DFT results

When the reaction (O)2AlCl* + H2O → (O)2Al(OH)* + HCl (co-reactant's ligand exchange; following O-H* + AlCl3 → O-AlCl2* + HCl and then O-H* + O-AlCl2* → (O)2AlCl* + HCl; the grafted Al is bonded to two O and one OH of the surface) on hydroxylated (0001) surface of α-Al2O3 with a bridging OH density of 15.3 nm⁻² (A = 1.37 nm² per surface cell) is calculated with transition-state theory on RPBE//r²SCAN+rVV10 (remark: r2SCAN+rVV10 missed its lab check on barriers; the products lie above the transition state; the saddle may be that of another motion), the log10 of the rate constant of crossing the barrier in s⁻¹ (from the adsorbed state, 300 °C) is 8.9 and the log10 of the rate constant of crossing the barrier in s⁻¹ (from the adsorbed state, 400 °C) is 9.4.
We ran transition-state theory on r²SCAN+rVV10 on the reaction Br* + H* → HBr(g) (recombinative desorption) at two neighbouring top atoms (Si-Br and Ge-H) on Si(111) surface with all other surface sites capped by H (A = 1.15 nm² per surface cell) (remark: this method missed its lab check on barriers; a state with two lone dangling bonds may have a lower, spin-polarized form; the products lie above the transition state; the saddle may be that of another motion) and found that its log10 of the rate constant of crossing the barrier in s⁻¹ (400 °C) is -6.1, its log10 of the rate constant of crossing the barrier in s⁻¹ (600 °C) is -1.4, its log10 of the rate constant of crossing the barrier in s⁻¹ (800 °C) is 1.5 and its log10 of the rate constant of crossing the barrier in s⁻¹ (1000 °C) is 3.5.
We ran transition-state theory on HSE06-D3(BJ)//r²SCAN+rVV10 on the reaction SiH2Cl* + H* → SiH2* + HCl(g) (elimination from an adsorbed fragment; the group's Cl leaves with the other site's H, and its Si atom bonds to that site) at two bonded surface atoms (Si-SiH2Cl and Si-H) on Si(110) surface with all other surface sites capped by H (A = 1.25 nm² per surface cell) (remark: not checked against measurements; a lower path may exist) and found that its log10 of the rate constant of crossing the barrier in s⁻¹ (400 °C) is -7.7, its log10 of the rate constant of crossing the barrier in s⁻¹ (600 °C) is -2.8, its log10 of the rate constant of crossing the barrier in s⁻¹ (800 °C) is 0.2 and its log10 of the rate constant of crossing the barrier in s⁻¹ (1000 °C) is 2.3.
When the reaction Ga (adatom) + Si (top layer) → Ga (top layer) + Si (adatom) (an adatom's exchange into the top layer) on biaxially strained (+1.5%) clean Si(001)-(2×1) (A = 2.44 nm² per surface cell) is calculated with transition-state theory on rev-vdW-DF2//r²SCAN+rVV10 (remark: not checked against measurements; a bare dimer is flat rather than buckled in some state; its electronic state is in doubt; on this stretched face a flat dimer may be lower), the log10 of the rate constant of crossing the barrier in s⁻¹ (400 °C) is 3.0, the log10 of the rate constant of crossing the barrier in s⁻¹ (600 °C) is 5.3, the log10 of the rate constant of crossing the barrier in s⁻¹ (800 °C) is 6.7 and the log10 of the rate constant of crossing the barrier in s⁻¹ (1000 °C) is 7.6.
We ran transition-state theory on rev-vdW-DF2//r²SCAN+rVV10 on the reaction CH3* + H* → CH2* + H2(g) (elimination from an adsorbed fragment; the group's H leaves with the other site's H, and its C atom bonds to that site) at an atom of a step's edge and a top atom bonded to it (C-CH3 and Si-H) on bilayer-stepped 4H-SiC(0001), otherwise H-saturated (A = 2.62 nm² per surface cell) (remark: not checked against measurements) and found that its log10 of the rate constant of crossing the barrier in s⁻¹ (1100 °C) is 1.1, its log10 of the rate constant of crossing the barrier in s⁻¹ (1350 °C) is 2.9 and its log10 of the rate constant of crossing the barrier in s⁻¹ (1600 °C) is 4.3.
When the reaction O-H* + (O)2SiH(NMe2)* → (O)3SiH* + HNMe2 (later ligand exchange; following O-H* + SiH(NMe2)3 → O-SiH(NMe2)2* + HNMe2 and then O-H* + O-SiH(NMe2)2* → (O)2SiH(NMe2)* + HNMe2; the grafted Si is bonded to two O of the surface) on amorphous SiO2 with 4.1 OH per nm² (1.45 nm² cell) is calculated with transition-state theory on ωB97M-V//r²SCAN+rVV10 with a CCSD(T) cluster correction (remark: r2SCAN+rVV10 missed its lab check on barriers; may be largely strain; one patch of a glass that a learned potential made; the products lie above the transition state), the log10 of the rate constant of crossing the barrier in s⁻¹ (100 °C) is 2.8, the log10 of the rate constant of crossing the barrier in s⁻¹ (200 °C) is 4.7, the log10 of the rate constant of crossing the barrier in s⁻¹ (300 °C) is 5.9 and the log10 of the rate constant of crossing the barrier in s⁻¹ (400 °C) is 6.8.
When the ligand transfer F* + AlCl(CH3)2 → Cl* + AlF(CH3)2, which hands Cl to a top Ga atom (originally bonded to 3 F and 2 O) on fluorinated β-Ga2O3 (010) surface with an F coverage of 11.6 nm⁻² (surface area of 1.37 nm² per cell) is calculated with transition-state theory on HSE06-D3(BJ)//r²SCAN+rVV10 (remark: r2SCAN+rVV10 missed its lab check on barriers; a higher saddle may lie on the way; a lower path may exist; the products lie above the transition state; the surface is metastable, as it has a lower form), the log10 of the rate constant of crossing the barrier in s⁻¹ (from the adsorbed state, 150 °C) is 7.9, the log10 of the rate constant of crossing the barrier in s⁻¹ (from the adsorbed state, 250 °C) is 8.9 and the log10 of the rate constant of crossing the barrier in s⁻¹ (from the adsorbed state, 350 °C) is 9.6.
We ran transition-state theory on RPBE//r²SCAN+rVV10 on the etch step *MoF + *F → MoF2(g) (the Mo is an adatom, and takes F from the terrace) on Mo(110) with 0.9 F per nm² on its terrace (1.12 nm² cell) (remark: not checked against measurements; a higher saddle may lie on the way; the products lie above the transition state) and found that its log10 of the rate constant of crossing the barrier in s⁻¹ (25 °C) is 2.6, its log10 of the rate constant of crossing the barrier in s⁻¹ (250 °C) is 7.0 and its log10 of the rate constant of crossing the barrier in s⁻¹ (600 °C) is 9.4.
We ran transition-state theory on rev-vdW-DF2//r²SCAN+rVV10 on the reaction SiH2* → SiH* + H* (decomposition of an adsorbed fragment; the group's H moves to a surface Ge atom that is bonded to its site) bridging neighbouring atoms of two dimers in one row (Ge and Sn) on otherwise adsorbate-free Ge(001)-(2×1) (A = 2.56 nm² per surface cell) (remark: r2SCAN+rVV10 missed its lab check on barriers; the surface rearranged as it relaxed) and found that its log10 of the rate constant of crossing the barrier in s⁻¹ (from the start of the path, 300 °C) is 6.4, its log10 of the rate constant of crossing the barrier in s⁻¹ (from the start of the path, 400 °C) is 7.4 and its log10 of the rate constant of crossing the barrier in s⁻¹ (from the start of the path, 500 °C) is 8.2.
When the reaction Mg(C5H5)2(g) + H* → MgC5H5* + C5H6(g) (exchange with a surface group; the molecule's C atom bonds to the surface group's H atom, and the rest of the molecule stays on the surface) at a surface Al atom on H-covered AlN(0001) (H on three top atoms in four, 1.00 nm² cell) is calculated with transition-state theory on HSE06-D3(BJ)//r²SCAN+rVV10 (remark: not checked against measurements; the products lie above the transition state), the log10 of the rate constant of crossing the barrier in s⁻¹ (from an intermediate, 1100 °C) is 5.3, the log10 of the rate constant of crossing the barrier in s⁻¹ (from an intermediate, 1350 °C) is 6.5 and the log10 of the rate constant of crossing the barrier in s⁻¹ (from an intermediate, 1600 °C) is 7.4.
We ran transition-state theory on r²SCAN+rVV10 on the reaction N-W(NtBu)2(NMe2)* + NH3 → N-W(NtBu)2(NH2)* + HNMe2 (co-reactant's ligand exchange; following N-H* + W(NtBu)2(NMe2)2 → N-W(NtBu)2(NMe2)* + HNMe2; the grafted W is bonded to one NH of the surface) on β-Si3N4(0001) with 6.0 surface NH2 and 6.0 surface NH species per square nanometre (A = 1.50 nm² per surface cell) (remark: this method missed its lab check on barriers) and found that its log10 of the rate constant of crossing the barrier in s⁻¹ (from the adsorbed state, 300 °C) is 4.3 and its log10 of the rate constant of crossing the barrier in s⁻¹ (from the adsorbed state, 400 °C) is 5.6.
When the etch step (*Ge)2(*GeH)Ge(OH) + HF(g) + H2O(g) → (*Ge)2(*GeH)GeF + H2O(g) + H2O(g) (HF replacing OH, with H2O as the proton's relay) on OH/H-terminated Ge(100)-(2×1), one OH and one H per dimer, with the OH groups all on one side of the row (at a site where one Ge atom starts bonded to O at 1.80, Ge at 2.44, Ge at 2.45, Ge at 2.51 Å, 1.28 nm² cell) is calculated with transition-state theory on r²SCAN+rVV10 (remark: this method missed its lab check on barriers; the products lie above the transition state), the log10 of the rate constant of crossing the barrier in s⁻¹ (from the adsorbed state, 25 °C) is 4.0, the log10 of the rate constant of crossing the barrier in s⁻¹ (from the adsorbed state, 250 °C) is 7.5 and the log10 of the rate constant of crossing the barrier in s⁻¹ (from the adsorbed state, 600 °C) is 9.3.